Computed values

Q: What does r2SCAN+rVV10 give for K9O2Br3F (P-3m1)?
A: The interband ε2 (0.5 eV) is 0.52, the interband ε2 (0.75 eV) is 0.10, the interband ε2 (1 eV) is 0.03, the interband ε2 (1.25 eV) is 0.04, the interband ε2 (1.5 eV) is 1.2 and the interband ε2 (2 eV) is 0.02.

Task: estimate the r2SCAN meta-GGA result for Au₂ZnAl (P4mm).
Answer: interband ε2 (0.5 eV) 7.2, interband ε2 (0.75 eV) 16, interband ε2 (1 eV) 24, interband ε2 (1.25 eV) 37, interband ε2 (1.5 eV) 48 and interband ε2 (2 eV) 21

Q: What does r2SCAN meta-GGA give for Ba₄Mg₃Ag (P4/mmm)?
A: The interband ε2 (3 eV) is 7.6 and the interband ε2 (5 eV) is 2.8.

Q: What does r2SCAN meta-GGA give for Ca2Pt2Si3 (Cmcm)?
A: The interband ε2 (0.5 eV) is 26, the interband ε2 (0.75 eV) is 16, the interband ε2 (1 eV) is 17, the interband ε2 (1.25 eV) is 20, the interband ε2 (1.5 eV) is 15 and the interband ε2 (2 eV) is 13.

Q: What does r2SCAN meta-GGA give for RuPdAl2 (Fm-3m)?
A: The interband ε2 (0.5 eV) is 34, the interband ε2 (0.75 eV) is 31, the interband ε2 (1 eV) is 24, the interband ε2 (1.25 eV) is 21, the interband ε2 (1.5 eV) is 19 and the interband ε2 (2 eV) is 14.

Task: estimate the r2SCAN meta-GGA result for Ba₂InGa₄Ge₃ (P-4m2).
Answer: interband ε2 (0.5 eV) 60, interband ε2 (0.75 eV) 43, interband ε2 (1 eV) 30, interband ε2 (1.25 eV) 25, interband ε2 (1.5 eV) 22 and interband ε2 (2 eV) 23

Q: What does r2SCAN meta-GGA give for CmSi2 (I41/amd)?
A: The interband ε2 (0.5 eV) is 95, the interband ε2 (0.75 eV) is 75, the interband ε2 (1 eV) is 50, the interband ε2 (1.25 eV) is 36, the interband ε2 (1.5 eV) is 27 and the interband ε2 (2 eV) is 18.

Q: What does r2SCAN meta-GGA give for Y₄Co₃Ge₈ (Pmm2)?
A: The interband ε2 (0.5 eV) is 58, the interband ε2 (0.75 eV) is 35, the interband ε2 (1 eV) is 23, the interband ε2 (1.25 eV) is 15, the interband ε2 (1.5 eV) is 14 and the interband ε2 (2 eV) is 14.